r2SCAN ΔSCF on r2SCAN+rVV10 geometries run on fluorinated monoclinic HfO2(-111) surface (18.3 F/nm²), surface Hf atom (bonded to 4 F and 4 O; 2.2 Å below the adsorbate-free surface's top heavy atom) beside intact adsorbed HNMe2, adsorbed at an areal density of 0.76/nm² (remark: its lab check passed, but had no case like this; the surface is metastable, as it has a lower form; its calibration, in a metal, may not carry over; a bond of the surface opens; less sure for a transition metal in a compound) finished: Hf 4f7/2 core-level binding energy (CLBE, from the surface's pre-adsorption vacuum level, aligned to one measured peak) = 24.78 eV